Calculated properties

Calculations on BaIr2Ga3 intermetallic (#63) with r2SCAN meta-GGA yield an average DOS within approximately ±0.4 eV of the Fermi level of 0.401 states/eV per atom.
Calculations on Cd_Mn in MnFeSn4 intermetallic (#97) (1 out of 4) with r²SCAN+rVV10 yield an average DOS within approximately ±0.4 eV of the Fermi level of 0.511 states/eV per atom, a spin polarization near the Fermi level of -17.55 %, a net spin magnetic moment per cell of 18.27 Bohr magnetons and a maximum spin magnetic moment on a single atom of 3.597 Bohr magnetons.
Calculations on Fe_Mo (next to 4 Se and 2 Te) in TaMoSe3Te (#25) (dopant: Fe, 25%) with HSE06 hybrid DFT yield an average DOS within approximately ±0.4 eV of the Fermi level of 0.376 states/eV per atom.
Calculations on CdI2-type hafnium ditelluride with LDA (VWN) yield an average DOS within approximately ±0.4 eV of the Fermi level of 0.297 states/eV per atom.
With r2SCAN meta-GGA, we obtain for Fe_Co in cobalt monoboride (#141) (1 out of 16) an average DOS within approximately ±0.4 eV of the Fermi level of 0.461 states/eV per atom, a spin polarization near the Fermi level of -35.03 % and a maximum spin magnetic moment on a single atom of 1.694 Bohr magnetons.
Calculations on scandium zirconium gallium nitride (Sc2ZrGaN) (#123) with r2SCAN meta-GGA yield an average DOS within approximately ±0.4 eV of the Fermi level of 0.497 states/eV per atom.
Calculations on Ag_Cu in AuCu3 intermetallic (#194) (1 out of 18) with HSE06 hybrid DFT yield an average DOS within approximately ±0.4 eV of the Fermi level of 0.252 states/eV per atom.
Calculations on W substituting for Nb in Nb2CuC (P63/mmc) (1 in 16) with HSE06 hybrid DFT yield an average DOS within approximately ±0.4 eV of the Fermi level of 0.486 states/eV per atom.
Calculations on hafnium tantalum niobium carbide (Hf3Ta2NbC6) (#164) with HSE06 hybrid DFT yield an average DOS within approximately ±0.4 eV of the Fermi level of 0.227 states/eV per atom.
Calculations on V_Cu^0 in Ti4Rh5Cu intermetallic (#123) (40 atoms per supercell) with r²SCAN+SOC yield an average DOS within approximately ±0.4 eV of the Fermi level of 0.817 states/eV per atom.
Calculations on V_Sb^0 in calcium iron antimonide (CaFe4Sb12) (#204) (34 atoms per supercell) with GGA-PBEsol yield an average DOS within approximately ±0.4 eV of the Fermi level of 0.781 states/eV per atom, a spin polarization near the Fermi level of -9.13 %, a net spin magnetic moment per cell of 0.836 Bohr magnetons and a maximum spin magnetic moment on a single atom of 0.336 Bohr magnetons.
With OFR2, we obtain for Ca3Mg2Al7 intermetallic (#12) an average DOS within approximately ±0.4 eV of the Fermi level of 0.412 states/eV per atom.
Calculations on SrCaCu4Al6 intermetallic (#191) with GGA-PBEsol (remark: doubtful) yield an average DOS within approximately ±0.4 eV of the Fermi level of 0.320 states/eV per atom.
Calculations on Y2Cu3InGa4 intermetallic (#21) with r²SCAN+SOC yield an average DOS within approximately ±0.4 eV of the Fermi level of 0.338 states/eV per atom.
Calculations on a neutral Cr vacancy (14-fold site) in Nb4WCr3N4 (Amm2) (24-atom cell) with GGA-PBEsol yield an average DOS within approximately ±0.4 eV of the Fermi level of 0.474 states/eV per atom.
With r2SCAN meta-GGA, we obtain for Ge_Ga in Zr6CuGa2 intermetallic (#157) (1 out of 12) an average DOS within approximately ±0.4 eV of the Fermi level of 1.054 states/eV per atom.
Calculations on lanthanum gallium aluminum silicide (La2GaAlSi4) (#38) with GGA-PBEsol yield an average DOS within approximately ±0.4 eV of the Fermi level of 0.467 states/eV per atom and a highest zone-center phonon frequency of the computed cell of 333.1 cm⁻¹.
With DFT-LDA, we obtain for V3Ag2SbS6 (#189) an average DOS within approximately ±0.4 eV of the Fermi level of 0.547 states/eV per atom.
Calculations on MoReS3Te (#31) with r²SCAN+D3(BJ) yield an average DOS within approximately ±0.4 eV of the Fermi level of 0.574 states/eV per atom.
With GGA-PBEsol, we obtain for SnSi2Ge3C2 (#25) an average DOS within approximately ±0.4 eV of the Fermi level of 0.295 states/eV per atom.
With HSE06 hybrid DFT, we obtain for Zr6CuBi2 intermetallic (#189) an average DOS within approximately ±0.4 eV of the Fermi level of 0.584 states/eV per atom.
With r2SCAN meta-GGA, we obtain for Pt4AuZn3 intermetallic (#69) an average DOS within approximately ±0.4 eV of the Fermi level of 0.306 states/eV per atom.
Calculations on Se_Cd^0 (site 1 of 2) in cadmium tin selenide (Cd3SnSe4) (#123) (32 atoms per supercell) with DFT-LDA yield an average DOS within approximately ±0.4 eV of the Fermi level of 0.155 states/eV per atom.
Calculations on Ga_Zn in MgYAu2Zn2 intermetallic (#164) (1 out of 12) with GGA-PBEsol yield an average DOS within approximately ±0.4 eV of the Fermi level of 0.454 states/eV per atom.